Simulation summary

- 1-dimethylamino-2-methyl-2-propanol adsorbed on α-cristobalite SiO2(101) with 4.9 single silanols per nm², undissociated, 0.61 molecules/nm²: r²SCAN+rVV10 O-H(surf)···N hydrogen bond length (shortest, H···N) 1.52 Å, largest C-O bond length change, adsorbed minus free molecule 0.022 Å, largest O-H bond length change, adsorbed minus free molecule 0.019 Å, largest C-N bond length change, adsorbed minus free molecule 0.015 Å